DFT results

## triclinic Co$_{5}$H [#2], transition: Curie
PBE force theorem results
Curie-Weiss temperature by the force theorem: 1539 K
magnon bandwidth by the force theorem: 698 meV
spin-wave stiffness by the force theorem: 711 meV Å²

## ReNiOs [P21/m]
DFT-r2SCAN results
formation energy: -0.1 eV/atom

## triclinic NbSiSe$_{4}$Br$_{4}$ [#2]
DFT-r2SCAN results
calculated band gap: 1.2 eV

## rhombohedral Hg$_{4}$NaSb$_{3}$ [#166]
DFT-PBE results
formation energy: 0.0 eV/atom

## rhombohedral Sc$_{7}$NCl$_{12}$ [#148]
r2SCAN+rVV10 results
formation energy: -2.3 eV/atom

## orthorhombic NbI$_{3}$ [#59]
r2SCAN+rVV10 results
formation energy: -0.6 eV/atom

## trigonal AuTlS$_{2}$ [#152]
r2SCAN+rVV10 results
shear modulus: 11.5 GPa
Young's modulus: 30.6 GPa

## tetragonal PbPrCa$_{2}$N [#123]
DFT-PBE results
formation energy: -0.9 eV/atom

## CaAuF7 [P-1]
DFT-r2SCAN results
density: 5.11 g/cm³
energy above competing phases: -30 meV/atom
cohesive energy: 3.40 eV/atom

## tetragonal AgRh$_{2}$Zr$_{6}$ [#140]
DFT-r2SCAN results
volume: 20 Å³/atom

## rhombohedral Os$_{3}$Ru$_{3}$Th$_{2}$B$_{2}$ [#166]
DFT-r2SCAN results
density: 14.67 g/cm³
energy above competing phases: 56 meV/atom
cohesive energy: 7.14 eV/atom
states at Fermi level: 0.46 per eV per atom

## hexagonal Ce$_{2}$O$_{3}$
r2SCAN+U results
density: 6.87 g/cm³
energy above competing phases: 24 meV/atom
measured: density 6.86 g/cm³ (trigonal)

## tetragonal YNaF$_{4}$ [#141]
DFT-HSE06 results
calculated least direct gap: 9.31 eV

## rhombohedral BiLi$_{2}$K [#166]
DFT-r2SCAN results
formation energy: -0.6 eV/atom

## LaRuB4 [Cmmm]
DFT-r2SCAN results
net magnetic moment: 0.0 μB/atom

## trigonal Al$_{2}$Ti$_{6}$H [#164]
DFT-r2SCAN results
volume: 15 Å³/atom